CaAuZn2Sn (I4mm) by r2SCAN+SOC → cell volume per atom 21.3 Å³ per atom
tetragonal Mg$_4$ZnS$_5$ (I-4m2) by PET-OMat-S (machine-learned potential) → ΔH$_f$ -1.29 eV/atom
cubic TiTaMoAl (F-43m) by PET-OMAD-S (machine-learned potential) → ΔH$_f$ -0.20 eV/atom
trigonal Ga$_4$N$_2$AsSb (P3m1) by r2SCAN → calculated density 5.930 g cm⁻³, average nearest-neighbor distance ⟨d$_{NN}$⟩ 2.217 Å, length of lattice vector a 3.269 Å, cell parameter along the c axis 15.24 Å, mean distance between the nitrogen site and the 4 closest atoms 1.981 Å
trigonal CdHg$_4$Zn$_3$Te$_8$ (P3m1) by PET-OMat-S (machine-learned potential) → C$_{44}$ 13.18 GPa, Voigt-Reuss-Hill Poisson ratio ν$_{VRH}$ 0.317, polycrystalline P-wave velocity 2.927 km s⁻¹, polycrystalline shear wave velocity 1.516 km s⁻¹, θ$_D$ from elastic constants 155.9 K
tetragonal SrZn$_2$GeP (I4mm) by SCAN → density of states N(E) averaged over approximately E$_F$ ± 0.2 eV 0.180 states/eV per atom
tetragonal Sc$_3$TiAu$_4$ (P4/mmm) by r2SCAN → cell volume per atom 18.8 Å³ per atom
tetragonal Hg$_2$TeSe (P-4m2) by PET-OMat-S (machine-learned potential) → HgTe–HgSe mixing energy (F-43m endmembers as reference) 7.059 meV atom⁻¹
tetragonal Ti$_6$Ga$_2$C (P4/mmm) by HSE06 → cell volume per atom 15.0 Å³ per atom
monoclinic AgCuAl (Cc) by PBEsol → minimum optical phonon frequency ω$_{min}$ at the Γ point (imaginary modes negative) 71.66 1/cm, total EPC strength λ 0.327, electron mean free path (EMFP) at 300 K 14.70 nm
tetragonal Ba$_3$Hf$_2$O$_7$ (I4/mmm), (100) biaxial strain, ε = +1.5% by r2SCAN → calculated VBM–CBM gap 4.18 eV
tetragonal Ba$_4$PTe$_2$I (I4/mmm) by PBEsol → ΔH$_f$ -1.62 eV/atom
zircon LuVO$_4$ by r2SCAN → static k value 11.6
orthorhombic K$_4$IBrCl$_2$F$_4$ (Amm2), (001) biaxial strain, ε = -4.5% by PBEsol → static k value 6.6
rhombohedral CsK$_2$BiF$_6$ (R3) by PBEsol → conduction-band effective mass 1.18 m0
Tl2CuSbS4 (I-42m) by PET-OMAD-S (machine-learned potential) → cell volume per atom 26.6 Å³ per atom